According to LAK on r2SCAN geometries, P63mc 4H-SiC with 2.78% Al occupancy of the Si sublattice (1.3×10²¹ cm⁻³) (neutral dopant in a periodic supercell, hexagonal site with 4 C neighbors, undoped r2SCAN lattice parameters, 3m site symmetry, without SOC) (remark: not checked against measurements; another form is close in energy, and other methods may prefer it) has a band velocity relative to the undoped band's (corrected for the array's band folding, at the Fermi surface) of 0.91, a spectral weight kept by the unfolded band (at the Fermi surface) of 78 %, a share of the band on Al (at the Fermi surface) of 3.6 % and a share of the band on the replaced atom before doping (at the Fermi surface) of 0.7 %.